Calculated properties

MgCm2TiO6 (R-3) by hybrid DFT (HSE06) -> theoretical minimum direct band gap 4.89 eV
GdRu6As4 (P-6m2) by DFT (r2SCAN) -> net magnetic moment μ 0.6 μB/atom
Cs$_2$SbCl$_6$ (Fm-3m, no. 225) by r²SCAN+rVV10 -> net magnetic moment μ 0.0 μB/atom
Li13Mg2Si3 (P6/mmm) by DFT (PBE) -> net magnetic moment μ 0.0 μB/atom
Ir$_2$RbSi$_2$ (I4/mmm, no. 139) by DFT (r2SCAN) -> elastic shear modulus 38 GPa, elastic modulus (E) 90 GPa
CrMn$_2$Rb$_2$S$_4$ (Ima2, no. 46) by DFT (r2SCAN) -> ρ$_{calc}$ 3.50 g/cm³, formation energy with respect to competing phases 29 meV per atom, cohesive energy 3.79 eV/atom
AlYF$_6$ (Fm-3m, no. 225) by DFT (r2SCAN) -> formation energy -4.1 eV/atom
AuCs$_3$O$_3$ (P-1, no. 2) by hybrid DFT (HSE06) -> average volume per atom 25 Å^3/atom